Simulation summary

1. AlInO2 (I4mm), -1% uniaxial strain along [110]: r2SCAN+D4 calculated bandgap energy 2.95 eV